Computed values

clean 2×1-reconstructed Si(001) surface, gain peak (mostly the Si-H stretch of SiH bonded to three Si) in the infrared difference spectrum (after less before, reacting groups only, field normal to the surface, 20 cm-1 line width) of the step PH3(g) → PH2* + H* (at the two atoms of one dimer (bare Si and bare Si)), cell covering 2.4 square nanometres by r2SCAN+rVV10 (remark: not checked against measurements; this method's intensities are noisy on Si and Ge, and weak ones by twofold or more; the product may have lower forms) => gain in integrated IR intensity per cell, taken as that of one line of matching height 12 km/mol